DFT results

Calculations on Nb<sub>4</sub>Mo<sub>3</sub>Pt [Pmmm, no. 47] ((001) biaxial strain, ε<sub>∥</sub> = +4.5%, ε<sub>⊥</sub> = 0) with MACE-MPA-0 (machine-learned potential) (remark: without LO-TO splitting) yield a highest Γ-point phonon frequency of 204 cm⁻¹. Calculations on IrRh<sub>5</sub>Ni<sub>3</sub> [P31m, no. 157] with r²SCAN (remark: without LO-TO splitting) yield a highest Γ-point phonon frequency of 264 cm⁻¹. With GGA-PBEsol, we obtain for MgCdHg<sub>2</sub>Se<sub>4</sub> [I-42m, no. 121] (remark: without LO-TO splitting) a highest Γ-point phonon frequency of 270 cm⁻¹. With GGA-PBEsol, we obtain for Al<sub>5</sub>As<sub>4</sub>Sb [I-4m2, no. 119] (remark: without LO-TO splitting) a highest Γ-point phonon frequency of 373 cm⁻¹. Calculations on Be<sub>3</sub>Zn<sub>5</sub>S<sub>5</sub>Se<sub>3</sub> [P3m1, no. 156] with GGA-PBEsol (remark: without LO-TO splitting) yield a highest Γ-point phonon frequency of 621 cm⁻¹. Calculations on NaAgTe [F-43m, no. 216] with AM05 (remark: without LO-TO splitting) yield a highest Γ-point phonon frequency of 190 cm⁻¹. Calculations on RuGe<sub>2</sub> [C2/m, no. 12] (-1% axial strain in the [100] direction) with PET-MAD-S 1.6 (machine-learned potential) (remark: without LO-TO splitting) yield a highest Γ-point phonon frequency of 321 cm⁻¹. With HSE, we obtain for Ru4NiPd3P4 [P-43m] (remark: without LO-TO splitting) a highest Γ-point phonon frequency of 427 cm⁻¹. Calculations on TiB3N4 [Pm] with r²SCAN (remark: without LO-TO splitting) yield a highest Γ-point phonon frequency of 1234 cm⁻¹. With GGA-PBEsol, we obtain for Ni<sub>2</sub>AuGa [Cmmm, no. 65] (remark: without LO-TO splitting) a highest Γ-point phonon frequency of 265 cm⁻¹. Calculations on LaAg<sub>2</sub>Al<sub>2</sub> [I4/mmm, no. 139] (under 3 GPa pressure) with GGA-PBEsol (remark: without LO-TO splitting) yield a highest Γ-point phonon frequency of 366 cm⁻¹. Calculations on ZrTiZn [I4mm] with r²SCAN (remark: without LO-TO splitting) yield a highest Γ-point phonon frequency of 247 cm⁻¹. With PET-MAD-S 1.6 (machine-learned potential), we obtain for Rb<sub>2</sub>ThAu<sub>2</sub>Te<sub>4</sub> [C2/m, no. 12] (remark: without LO-TO splitting) a highest Γ-point phonon frequency of 154 cm⁻¹. Calculations on Rb<sub>2</sub>PtSe<sub>2</sub> [Immm, no. 71] with B3LYP (remark: without LO-TO splitting) yield a highest Γ-point phonon frequency of 204 cm⁻¹. Calculations on CrSnO<sub>4</sub> [P2<sub>1</sub>3, no. 198] (with the lattice vectors of WSnO<sub>4</sub>) with r²SCAN (remark: without LO-TO splitting) yield a highest Γ-point phonon frequency of 924 cm⁻¹. Calculations on NaGeCl<sub>3</sub> [R3c, no. 161] with GGA-PBEsol (remark: without LO-TO splitting) yield a highest Γ-point phonon frequency of 290 cm⁻¹. Calculations on D022 TaPd<sub>3</sub> with EAM (force field) (remark: without LO-TO splitting) yield a highest Γ-point phonon frequency of 188 cm⁻¹. Calculations on NaH<sub>3</sub>N<sub>3</sub>C<sub>3</sub>O<sub>3</sub>Cl [R3m, no. 160] ((0001) biaxial strain, ε<sub>∥</sub> = -2.25%, ε<sub>⊥</sub> = 0) with r²SCAN (remark: without LO-TO splitting) yield a highest Γ-point phonon frequency of 3278 cm⁻¹. With GGA-PBEsol, we obtain for La<sub>4</sub>NiAl<sub>3</sub> [Pmm2, no. 25] (with the lattice vectors of La<sub>4</sub>NiGa<sub>3</sub>) (remark: without LO-TO splitting) a highest Γ-point phonon frequency of 366 cm⁻¹. With PET-OMat-S (machine-learned potential), we obtain for Hf<sub>3</sub>Zn<sub>2</sub>In [P4/mmm, no. 123] (remark: without LO-TO splitting) a highest Γ-point phonon frequency of 177 cm⁻¹. With HSE, we obtain for Sc<sub>3</sub>Ni<sub>2</sub>Zn [P4/mmm, no. 123] (biaxial ε<sub>∥</sub> = +1.2%, (100) plane) (remark: without LO-TO splitting) a highest Γ-point phonon frequency of 262 cm⁻¹. With r2SCAN+D3(BJ), we obtain for B<sub>2</sub>ClBr<sub>5</sub> [Pm, no. 6] (under 8 GPa pressure) (remark: without LO-TO splitting) a highest Γ-point phonon frequency of 913 cm⁻¹. With SevenNet-0 (machine-learned potential), we obtain for LaAg3Zn2 [P6/mmm] (remark: without LO-TO splitting) a highest Γ-point phonon frequency of 189 cm⁻¹. Calculations on WAl<sub>2</sub>Cu [P4/mmm, no. 123] with EAM (force field) (remark: doubtful: it relaxed to a cell whose proportions differ from the given one's by over 8%; without LO-TO splitting) yield a highest Γ-point phonon frequency of 272 cm⁻¹. Calculations on KYPo2 [P63/mmc] with GGA-PBEsol (remark: without LO-TO splitting) yield a highest Γ-point phonon frequency of 171 cm⁻¹. Calculations on AlSb<sub>3</sub>Nb<sub>4</sub>O<sub>16</sub> [P1, no. 1] with GGA-PBEsol (remark: doubtful: the cell isn't fully relaxed; without LO-TO splitting) yield a highest Γ-point phonon frequency of 922 cm⁻¹. Calculations on Zn<sub>4</sub>SnTe<sub>5</sub> [R-3m, no. 166] with PET-MAD-S 1.6 (machine-learned potential) (remark: without LO-TO splitting) yield a highest Γ-point phonon frequency of 160 cm⁻¹. With r2SCAN+D3(BJ), we obtain for Ge<sub>4</sub>S<sub>2</sub>Se<sub>5</sub>Te [P3m1, no. 156] (remark: without LO-TO splitting) a highest Γ-point phonon frequency of 361 cm⁻¹. With MACE-MPA-0 (machine-learned potential), we obtain for KZrO3 [C2/m] (remark: without LO-TO splitting) a highest Γ-point phonon frequency of 963 cm⁻¹. With PET-MAD-S 1.6 (machine-learned potential), we obtain for SnGeSi4 [P3m1] (+0.8% uniaxial strain along [0001]) (remark: without LO-TO splitting) a highest Γ-point phonon frequency of 492 cm⁻¹. Calculations on In<sub>3</sub>AlN<sub>4</sub> [Pm, no. 6] with MACE-MPA-0 (machine-learned potential) (remark: without LO-TO splitting) yield a highest Γ-point phonon frequency of 638 cm⁻¹. Calculations on Ba<sub>2</sub>SeH<sub>2</sub> [I4/mmm, no. 139] ((100) biaxial strain, ε<sub>∥</sub> = +1%, ε<sub>⊥</sub> = 0) with PET-OMat-S+D3(BJ) (machine-learned potential) (remark: without LO-TO splitting) yield a highest Γ-point phonon frequency of 827 cm⁻¹.